When N_O in corundum (aluminium oxide) (charge +2, spin 1/2, about C1 symmetry, nucleus: Al with 5 O at 1.83 to 1.96 Å and 1 N at 2.11 Å, 2.11 Å from the atom with the most spin) is calculated with DFT-HSE06 (remark: the isotropic part lacks core polarization), the ²⁷Al principal hyperfine constant A_ii (smallest in magnitude) is -10.9 MHz, the ²⁷Al principal hyperfine constant A_ii (middle in magnitude) is -18.1 MHz and the ²⁷Al principal hyperfine constant A_ii (largest in magnitude) is -18.3 MHz.

We ran DFT-HSE06 on P_N in aluminium nitride (AlN) (charge +3, spin 1/2, about C1 symmetry, nucleus: Al with 4 N at 1.87 to 1.91 Å, 4.98 Å from the atom with the most spin) (remark: a lower, rearranged state exists; the isotropic part lacks core polarization) and found that its ²⁷Al principal hyperfine constant A_ii (smallest in magnitude) is 6.36 MHz, its ²⁷Al principal hyperfine constant A_ii (middle in magnitude) is 6.43 MHz and its ²⁷Al principal hyperfine constant A_ii (largest in magnitude) is 12.3 MHz.